Simulation summary

gaseous CrO2(OiPr), name: isopropoxodioxochromium by ωB97M-V//ωB97X-D3(BJ) (remark: not checked against measurements) → adiabatic electron affinity 2.71 eV